Computed values

crystal & symmetry & system & method & remark & softest optical mode frequency at q = 0 (negative if unstable) [cm⁻¹] \\
\hline
cubic V-Ru-Co-Ga compound VRuCoGa & F4̄3m & - & SevenNet-l3i5 (machine-learned potential) & - & 112.3 \\
hexagonal Cr-Co compound CrCo₇ & P6̄m2 & - & DFT (r2SCAN) & doubtful & 131.6 \\
tetragonal BeCaO₂ (beryllium calcium oxide) & I4̄2d & - & DFT (PBEsol) & - & 164.1 \\
orthorhombic La-Rh-Zn compound La₄RhZn₃ & Pmm2 & - & PET-MAD-S 1.6 (machine-learned potential) & doubtful: it relaxed to a cell whose proportions differ from the given one's by over 8% & 19.83 \\
trigonal ordered Rb₀.₅Cs₂.₅As & P3m1 & - & MACE-MPA-0 (machine-learned potential) & - & 24.50 \\
cubic LiScRhSb (lithium scandium rhodium antimonide) & F4̄3m & - & DFT (PBEsol) & - & 160.7 \\
Rb2Na2Li2SbP & Pm & - & PET-MAD-S 1.6+D3(BJ) (machine-learned potential) & - & 52.57 \\
trigonal FIrTe & P3m1 & - & DFT-LDA & doubtful: it relaxed to a cell whose proportions differ from the given one's by over 8% & 171.9 \\
COTe & R3m & at 2 GPa & PET-OMat-S+D3(BJ) (machine-learned potential) & - & 142.7 \\
FeCo3Pd & P21/m & - & MACE-MPA-0 (machine-learned potential) & - & 108.3 \\
monoclinic C₃H₆N₂S & P2₁/c & under 1 GPa pressure & r2SCAN+D3(BJ) & doubtful: the cells may differ in a second way, such as a distortion that only some of them made, so their differences needn't come from the stated change & -54.26 \\
RuCo3Ni2 & Amm2 & - & PET-OMat-S (machine-learned potential) & - & 113.6 \\